Simulation summary

formula  symmetry  system  theory  result
orthorhombic V3CrO8  No. 65  under biaxial strain of +1.5% in the (001) plane  optB86b-vdW  density of states within about 0.4 eV of the Fermi level 0.465 states/eV per atom; spin polarisation near the Fermi level 58.84 %; largest spin moment on one atom 2.393 μB
tetragonal Ta3WMo4N4  No. 99  under biaxial strain of -1.5% in the (001) plane  LDA  density of states within about 0.4 eV of the Fermi level 0.290 states/eV per atom